{"compound": "low-density non-crystalline InGaZnO4 (mass density 5.53 g/cm³)", "system": "Zn atom (bonded to 4 O at 1.87 to 2.12 Å), defect-free, quenched sample 5", "method": "r2SCAN", "remark": "such values missed their lab check; a learned potential made the glass", "electric quadrupole interaction constant C_Q(⁶⁷Zn) [MHz]": -23.9, "quadrupole asymmetry parameter η": 0.67}